Formula; Space group; Case; Functional; Remark; Result
strontium zinc nitride Sr2ZnN2; I4/mmm, tetragonal; biaxial ε∥ = -1%, (100) plane; PBEsol; -; "energy relative to the unstrained cell 2.099 meV/atom; mean in-plane stress, positive in tension -1.757 GPa"
Ge4STe3; Pm; +0.75% biaxial strain in the (001) plane; rev-vdW-DF2; -; "energy relative to the unstrained cell 0.936 meV/atom; mean in-plane stress, positive in tension 0.753 GPa"
As2GeKNa; Ima2, orthorhombic; biaxial ε∥ = -0.5%, (001) plane; WC; -; "energy relative to the unstrained cell 0.219 meV/atom; mean in-plane stress, positive in tension -0.259 GPa"
ordered SnS1.5Se0.5; Ima2, orthorhombic; biaxial ε∥ = +1%, (001) plane; PBE; -; "energy relative to the unstrained cell 0.999 meV/atom; mean in-plane stress, positive in tension 0.782 GPa"
AsGa3Sb2; Imm2, orthorhombic; applied [010]–[001] shear of +1.8%; r²SCAN; -; "energy relative to the unstrained cell 1.286 meV/atom; shear stress 0.849 GPa"
t-O2Zr; -; +1.5% axial strain in the [001] direction; rigid-ion Morse (force field); doubtful: this method may have relaxed the cell to another structure than the given one; "energy relative to the unstrained cell 4.825 meV/atom; uniaxial stress, positive in tension 9.311 GPa"
Ge2SnTe3; P-3m1, trigonal; biaxial ε∥ = +1%, (0001) plane; PBEsol; -; "energy relative to the unstrained cell 1.419 meV/atom; mean in-plane stress, positive in tension 0.883 GPa"
GeO8Si2Sn; Pm, monoclinic; biaxial ε∥ = -2.25%, (100) plane; rigid-ion Morse (force field); -; "energy relative to the unstrained cell 14.46 meV/atom; mean in-plane stress, positive in tension -11.09 GPa"
potassium tantalum niobium oxide K2TaNbO6; Amm2, orthorhombic; biaxial ε∥ = -1.5%, (001) plane; PBEsol; -; "energy relative to the unstrained cell 7.795 meV/atom; mean in-plane stress, positive in tension -6.304 GPa"
Hg5S4Te; I-4m2; +1% biaxial strain in the (100) plane; LDA; -; "energy relative to the unstrained cell 1.316 meV/atom; mean in-plane stress, positive in tension 0.825 GPa"
Fe3PdNi2; C2/m; -2% biaxial strain in the (001) plane; EAM (force field); -; "energy relative to the unstrained cell 7.999 meV/atom; mean in-plane stress, positive in tension -5.428 GPa"
InAlO3; R32; +1% biaxial strain in the (10-10) plane; PBEsol; -; "energy relative to the unstrained cell 1.794 meV/atom; mean in-plane stress, positive in tension 3.075 GPa"
lead strontium titanium oxide PbSrTi2O6; P4mm, tetragonal; +3% axial strain in the [110] direction; WC; -; "energy relative to the unstrained cell 8.567 meV/atom; uniaxial stress, positive in tension 7.587 GPa"
IInTe; -; isolated sheet, uniaxial ε = +3% along the shortest lattice translation; PBE; -; "energy relative to the unstrained cell 3.201 meV/atom; uniaxial stress, positive in tension 0.602 N/m"
TiBiFe2O6; R3; -1.6% uniaxial strain along [0001]; MACE-MPA-0 (machine-learned potential); -; "energy relative to the unstrained cell 1.059 meV/atom; uniaxial stress, positive in tension -1.735 GPa"
iron oxide Fe2O3; R-3c, rhombohedral; -1% axial strain in the [11-20] direction; CHGNet 0.3.0 (machine-learned potential); -; "energy relative to the unstrained cell 0.499 meV/atom; uniaxial stress, positive in tension -1.481 GPa"
ZrSe3; P21/m; +2% uniaxial strain along [010]; PBE+D3(BJ); -; "energy relative to the unstrained cell 2.956 meV/atom; uniaxial stress, positive in tension 2.220 GPa"
Br3I3Rb2S; R3m, rhombohedral; applied [0001]–[1-100] shear of +1.5%; PET-OMat-S+D3(BJ) (machine-learned potential); -; "energy relative to the unstrained cell 0.153 meV/atom; shear stress 0.091 GPa"
CuLaOS; P4/nmm, tetragonal; +2% biaxial strain in (001), no Poisson relaxation; PET-OMAD-S (machine-learned potential); -; "energy relative to the unstrained cell 7.307 meV/atom; mean in-plane stress, positive in tension 3.397 GPa"
In2GaAl3N6; Cm; -1.2% uniaxial strain along [100]; PET-MAD-S 1.6+D3(BJ) (machine-learned potential); -; "energy relative to the unstrained cell 1.310 meV/atom; uniaxial stress, positive in tension -2.957 GPa"
ordered Sn0.25Si0.75O2; C2, monoclinic; biaxial ε∥ = -1.2%, (001) plane; rigid-ion Morse (force field); -; "energy relative to the unstrained cell 0.468 meV/atom; mean in-plane stress, positive in tension -0.436 GPa"
gallium vanadium sulfide GaVS4; Cmcm, orthorhombic; biaxial ε∥ = +1.6%, (001) plane; PBEsol; -; "energy relative to the unstrained cell 3.124 meV/atom; mean in-plane stress, positive in tension 1.567 GPa"
NiIn2SnO6; P-6m2; +1.2% biaxial strain in the (0001) plane; PET-OMat-S (machine-learned potential); -; "energy relative to the unstrained cell 2.928 meV/atom; mean in-plane stress, positive in tension 2.913 GPa"
niobium tungsten sulfide NbW2S6; -; isolated sheet, uniaxial ε = -1.2% along the shortest lattice translation; PET-MAD-S 1.6 (machine-learned potential); -; "energy relative to the unstrained cell 1.568 meV/atom; uniaxial stress, positive in tension -1.399 N/m"